First-principles data

| crystal | symmetry | system | method | E_vac − E_F [eV] |
|---|---|---|---|---|
| MoPt3Pd3 | P63/m | (0001) surface, 9.0 Å film | optB88-vdW | 5.43 |
| InY3Mg2(110) | #123 | film 10.6 angstroms in thickness | r²SCAN | 3.76 |
| Ti3Te2 | I4/mmm | sheet, 1 layer | mBEEF | 4.33 |
| TiZrSe2Te2 | #6 | 2D sheet, 1 ML | vdW-DF2 | 5.30 |